DFT results

We ran r2SCAN meta-GGA on La<sub>2</sub>Ti<sub>4</sub>Co<sub>3</sub>Ir [Amm2, no. 38] and found that its mean nearest-neighbour (NN) distance of cobalt for a coordination number of 5 is 2.465 Å.